With DFT-PBEsol, we obtain for Al8PAs3Sb4 (C2) a hole mass (harmonic mean over directions) of 0.238 m_e, a shear modulus (Hill average) of 34.11 GPa, a Young's modulus (Hill average) of 86.84 GPa, a Poisson's ratio (Hill average) of 0.273 and a Vickers hardness (empirical estimate) of 5.150 GPa. Calculations on NiGaF5 (Immm) (in the unit cell of ZnGaF5) with PBEsol+U (remark: doubtful) yield a hole mass (harmonic mean over directions) of 5.138 m_e. With DFT-PBEsol, we obtain for Ba2ScNbO6 (Amm2) (remark: doubtful) a hole mass (harmonic mean over directions) of 1.653 m_e. With mTASK, we obtain for C12H14Cl2P2O8 (P-1) (remark: doubtful) a hole mass (harmonic mean over directions) of 3.728 m_e. Calculations on SrNiYTaO6 (F-43m) with DFT-r2SCAN (remark: doubtful) yield a hole mass (harmonic mean over directions) of 0.735 m_e. Calculations on C5H5BrIN (P21/m) with rVV10 (remark: doubtful) yield a hole mass (harmonic mean over directions) of 3.916 m_e. Calculations on B8 BaO (-3% (10-10) biaxial strain) with HLE16 yield a hole mass (harmonic mean over directions) of 1.157 m_e. With SOGGA11, we obtain for ZnHgSi2P4 (I-4) a hole mass (harmonic mean over directions) of 0.267 m_e. With DFT-r2SCAN, we obtain for PbHgSe2 (P3m1) a hole mass (harmonic mean over directions) of 0.682 m_e. With r2SCAN+D3(BJ), we obtain for As4Se5 (P21/m) a hole mass (harmonic mean over directions) of 0.888 m_e. With HSE06+D3(BJ), we obtain for Se (P21) (remark: doubtful) a hole mass (harmonic mean over directions) of 0.437 m_e. As measured, Se (trigonal, P3121) has a hole mass of 1.4 m_e (density-of-states). Calculations on GePbMg2O4 (Pmm2) with HLE17 yield a hole mass (harmonic mean over directions) of 1.273 m_e. Calculations on C6H5NSe3 (P21/m) (at 1 GPa) with r2SCAN+D3(BJ) (remark: doubtful) yield a hole mass (harmonic mean over directions) of 1.823 m_e. Calculations on Zn6Te5S (I222) with DFT-PBEsol (remark: doubtful) yield a hole mass (harmonic mean over directions) of 0.339 m_e. With SCAN, we obtain for HgAl4As4Se (R3m) (in the unit cell of HgGa4As4Se) a hole mass (harmonic mean over directions) of 0.323 m_e. With MS-B86bl, we obtain for CaF2 (P42/mnm) a hole mass (harmonic mean over directions) of 4.772 m_e. With DFT (LDA), we obtain for C9H3BCl4F2N2 (P-1) (1.5 GPa) (remark: doubtful) a hole mass (harmonic mean over directions) of 2.252 m_e. With optB88-vdW, we obtain for C18H15NO2 (P21) (1.5 GPa) a hole mass (harmonic mean over directions) of 4.315 m_e. Calculations on Pb2MgSn2Te5 (R-3m) with mBEEF yield a hole mass (harmonic mean over directions) of 0.104 m_e. Calculations on CsTaBr6 (C2/m) with mBEEF (remark: doubtful) yield a hole mass (harmonic mean over directions) of 3.171 m_e. Calculations on C11H20N2O3 (P1) with r2SCAN+D3(BJ) (remark: doubtful) yield a hole mass (harmonic mean over directions) of 4.041 m_e. Calculations on Al4ZrGeS10 (Amm2) with DFT-r2SCAN yield a hole mass (harmonic mean over directions) of 0.561 m_e. With DFT-r2SCAN, we obtain for Ca2AuO2Cl (R-3m) (-2% (0001) biaxial strain) (remark: doubtful) a hole mass (harmonic mean over directions) of 0.800 m_e. With mBJ, we obtain for CuCd2GaS4 (Pmn21) a hole mass (harmonic mean over directions) of 1.326 m_e. With HSE06+D3(BJ), we obtain for C3F3BrN2S3 (P21/m) (in the unit cell of C3H3BrN2S3) (remark: doubtful) a hole mass (harmonic mean over directions) of 1.864 m_e. With vdW-DF-C09, we obtain for BaLaAlO4 (Imma) a hole mass (harmonic mean over directions) of 1.674 m_e. With mTASK, we obtain for AgCN (R3m) (-1% (11-20) biaxial strain) a hole mass (harmonic mean over directions) of 1.842 m_e. Calculations on C10H8N6 (P21/c) (+3.38% shear strain between [100] and [010]) with r2SCAN+D3(BJ) (remark: doubtful) yield a hole mass (harmonic mean over directions) of 3.281 m_e. With TM, we obtain for Ti2N2O (P-3m1) a hole mass (harmonic mean over directions) of 0.253 m_e. Calculations on SiP2O7 (P63/m) with DFT (LDA) yield a hole mass (harmonic mean over directions) of 1.848 m_e. With DFT-HSE06, we obtain for GaSe2 (P1) (remark: doubtful) a hole mass (harmonic mean over directions) of 0.666 m_e. Calculations on ZnAl2O4 spinel (+1% [110] uniaxial strain) with DFT-PBEsol (remark: doubtful) yield a hole mass (harmonic mean over directions) of 0.938 m_e.